PBEsol run on orthorhombic ClO2SbSr [Cmcm, No. 63] finished: volume = 18.3 Å³/atom
HSE06 run on monoclinic LaS3Y [P21/m, No. 11], (010) facet, 11.9-Å-thick slab finished: surface energy γ = 0.84 J/m2
PBEsol run on trigonal CsF6HgSc [P312, No. 149], neutral interstitial Ne (Ne_{i}), 27 atoms per supercell, pure elements as reference finished: defect formation enthalpy ΔHf = 0.11 eV
HSEsol+SOC run on monoclinic CuNiZr2 [P21/m, No. 11], (100) facet, 9.9-Å-thick slab finished: density of states N(E) averaged over approximately EF ± 0.2 eV = 0.649 states/eV per atom
HSE12+SOC run on AgMgSr, thin film exposing the (100) face, about 9 Å thick, orientation given in the ordered crystal's axes, with copper in place of the outermost silver finished: calculated bandgap energy = 0.00 eV
HSEsol run on antiperovskite InNSm3 finished: maximum spin magnetic moment on a single atom = 5.116 Bohr magnetons
HSEsol run on K2Pd3Te4 [Fmmm], (001) surface, 13.5 Å film finished: ionization energy = 3.99 eV
LDA run on monoclinic BiS2Sb3Te4 [Pm, No. 6], isolated sheet, 1-layer-thick film (remark: doubtful) finished: E_vac − E_CBM = 4.52 eV